Calculated properties

| Compound | Space group | System | Theory | Remark | Result |
|---|---|---|---|---|---|
| Sc2O3 glass | - | one He atom, most favorable site in one cell, center to nearest glass atom 2.19 Å before insertion, shortest contact after insertion 2.31 Å for He–O | rev-vdW-DF2 on r²SCAN+rVV10 geometries | not checked against measurements; a learned potential made the glass | E_sol (vs. free gas, < 0 if bound) 0.68 eV |
| titanium monocarbide (TiC) | #225 | Os_Ti | PBEsol on r²SCAN geometries | not checked against measurements | solution energy of Os relative to bulk Os and bulk Ti 3.04 eV |
| Mo3Al | Pm-3n | Ca on Al's site | r2SCAN | not checked against measurements | solution energy of Ca relative to bulk Ca and bulk Al 4.91 eV |
| titanium silicocarbide (Ti3SiC2) | #194 | Sn_Ti, lowest-energy inequivalent site | RPBE on r²SCAN geometries | not checked against measurements | solution energy of Sn relative to bulk Sn and bulk Ti 4.73 eV |
| In_i in amorphous W50Si20N30 | - | seeded in the largest open-volume sites and relaxed, site-averaged | r2SCAN | not checked against measurements; a learned potential made the glass; an estimate, as the glass settled further at some sites; the glass settled further at some sites | solution energy with respect to elemental bulk In 1.18 eV |
| dipalladium silicide (Pd2Si) | #189 | Fe_i | RPBE on r²SCAN geometries | not checked against measurements | Fe defect formation energy (reference: elemental bulk Fe) 0.78 eV |
| Ni2Al3 | #164 | B_i, most stable site, B taken from α-rhombohedral B | RPBE on rescaled r²SCAN geometries | not checked against measurements; the lowest interstitial has a host atom off its site, which may take a high barrier to reach; in the undisturbed crystal it would dissolve less, bind to vacancies more strongly and perhaps move faster | E_sol (no ZPE) 1.74 eV |
| dinickel silicide (Ni2Si) | #62 | Cu_Ni, most stable of the symmetry-inequivalent sites, chemical-potential limits from the pure elements or the onset of spontaneous vacancies, other compounds neglected | PBEsol on r²SCAN geometries | not checked against measurements | defect formation energy of dissolved Cu, Ni-rich chemical potentials, bulk Cu reference 0.81 eV; defect formation energy of dissolved Cu, Si-rich chemical potentials, bulk Cu reference -0.13 eV |
| Ta4N3 | #139 | vanadium interstitial, vacancy-ordered B1 superstructure | optB86b-vdW on r²SCAN geometries | not checked against measurements | V defect formation energy (reference: elemental bulk V) 5.94 eV |
| Ti2AlC | #194 | In_i | PBEsol on r²SCAN geometries | not checked against measurements; it pushes an atom of Al off its site | In defect formation energy (reference: elemental bulk In) 0.85 eV |
| amorphous Nb2O5 | - | one triplet O2 molecule, at one cell's lowest site, centred 2.68 Å from the nearest atom of the undisturbed glass, closest contact O to O 2.68 Å | r²SCAN on r²SCAN+rVV10 geometries | not checked against measurements; a learned potential made the glass; the search can miss sites where the gas takes an electron or reacts | E_sol (vs. free gas, < 0 if bound) 0.19 eV |
| atomic Ni incorporated interstitially in a-C:H ([H] = 36 at.%) | - | +2 charge state, Fermi level at the middle of the gap, averaged over supercells using the most stable site in each | HSE06 on r²SCAN geometries | not checked against measurements; the glass is a bond-switching model; charge or spin leaves the guest in some cells; an electronic state is unsure | solution energy relative to a free nickel atom 1.39 eV |